ZnAl2Si2 (Cmcm) was studied in r²SCAN, where its atomic volume equals 18 Å3/atom.
Al2BiSb (R-3m) was studied in r2SCAN+rVV10, where its atomic volume equals 24 Å3/atom.
Within r²SCAN, La2SiO4 (P2_1/c) is found to have an atomic volume of 17 Å3/atom.
Nb8Si (Immm) was studied in r²SCAN, where its atomic volume equals 18 Å3/atom.